First-principles data

Within DFT (r2SCAN), RuRh6Zn (P4/mmm, tetragonal) is found to have an imaginary part of the dielectric constant due to interband transitions at 0.5 eV of 139, an imaginary part of the dielectric constant due to interband transitions at 0.75 eV of 108, an imaginary part of the dielectric constant due to interband transitions at 1 eV of 94, an imaginary part of the dielectric constant due to interband transitions at 1.25 eV of 105, an imaginary part of the dielectric constant due to interband transitions at 1.5 eV of 69 and an imaginary part of the dielectric constant due to interband transitions at 2 eV of 35. Within DFT (r2SCAN), Mg2AgZn (Pmmm, orthorhombic) is found to have an imaginary part of the dielectric constant due to interband transitions at 0.5 eV of 67, an imaginary part of the dielectric constant due to interband transitions at 0.75 eV of 40, an imaginary part of the dielectric constant due to interband transitions at 1 eV of 32, an imaginary part of the dielectric constant due to interband transitions at 1.25 eV of 45, an imaginary part of the dielectric constant due to interband transitions at 1.5 eV of 47 and an imaginary part of the dielectric constant due to interband transitions at 2 eV of 14.